{"formula": "Fe6Ge2B(10-10)", "sg": "P-62m", "case": "outermost layer Fe, subsurface Ge", "xc": "r2SCAN", "E_surf [J m⁻²]": 1.6}
{"formula": "UV2Al20", "sg": "Fd-3m", "case": "(110) surface, ending in half a plane of VAl over 2 Al", "xc": "r2SCAN", "outward relaxation of surface V atoms relative to the slab center [angstrom]": 0.00, "outward relaxation of surface Al atoms relative to the slab center [angstrom]": -0.35}